Calculated properties

Calculations on an O atom (neighbours Ga at 1.84 Å (which has 4 O), Ga at 1.84 Å (4 O), Zn at 1.93 Å (4 O)) in a-InGaZnO$_4$ (low density, 5.53 g/cc) (defect-free, quenched sample 3, 1 eV broadening, energy scale calibrated to ZnO's measured peak) with r2SCAN with a full core hole (remark: not checked against measurements; a learned potential made the glass) yield an O K-edge XANES peak height (absolute cross section, peak 1 of 4) of 1.08 Mb, an O K-edge XANES peak height (absolute cross section, 2nd of 4 peaks) of 0.81 Mb, an O K-edge NEXAFS cross section at the 3rd of 4 maxima of 0.53 Mb and an O K-edge XAS peak cross-section (peak 4 of 4) of 0.45 Mb.